Computed values

- I6 Ir1 V1 (P-31m, #162): r²SCAN+U+rVV10 Bader volume averaged over Ir sites 18.1 Å3, Bader volume averaged over V sites 11.2 Å3, Bader volume averaged over I sites 41.1 Å3
- Ba2Ag4Sn3Bi (P-4m2): r2SCAN meta-GGA (remark: metallic, and in good metals electrons carry most of the heat) B/G 3.21, longitudinal acoustic velocity 3.13 km s⁻¹, transverse sound velocity 1.47 km s⁻¹, mean sound velocity vm 1.65 km s⁻¹, Debye temperature θD 163 K, lower limit of lattice thermal conductivity 0.37 W m-1 K-1
- Al5 Cu1 Ni2 Ti2 (P4/mbm, #127): r2SCAN meta-GGA L* (CIELAB colour) 79, colour parameter a* 3, CIE 1976 b* coordinate 9, CIELAB chroma C* 9
- Ba1 F5 I1 Sn2 (Pmma, #51): r2SCAN meta-GGA in-plane electron effective mass 0.40 m₀, electron density-of-states effective mass 0.55 m₀, effective density of states in the conduction band at 300 K 1e+19 per cm³, CB1–CB2 separation 0.24 eV, effective mass of holes 1.0 m₀, effective hole mass in the layer plane 0.68 m₀
- La5GaSe8 (I-4): r²SCAN+rVV10 B/G 2.09, longitudinal acoustic velocity 4.07 km s⁻¹, transverse sound velocity 2.20 km s⁻¹, mean sound velocity vm 2.46 km s⁻¹, Debye temperature θD 245 K, lower limit of lattice thermal conductivity 0.53 W m-1 K-1
- Ge2 Ir4 Si2 Zr3 (Immm, #71): r2SCAN meta-GGA Drude plasma frequency 3.40 eV, root mean square (RMS) electron velocity on the Fermi surface 3.53 ×10⁵ m/s, figure of merit ρ0λ 17.4 ×10⁻¹⁶ Ω m², smallest intraband plasma frequency 2.59 eV, largest principal value of ωp 4.34 eV, electrical resistivity times electron mean free path (ρ·λ) for transport along the best axis 11.7 ×10⁻¹⁶ Ω m²
- La3WC3 (Cmcm): r2SCAN meta-GGA electric field gradient Vzz at W 56.9 ×10²¹ V/m², (Vxx − Vyy)/Vzz at the W site 0.42
- Br1 Cl1 O1 Rb4 (Cmcm, #63): HSE06 hybrid DFT computed minimum direct energy gap 1.70 eV, computed energy gap including spin-orbit interaction 1.70 eV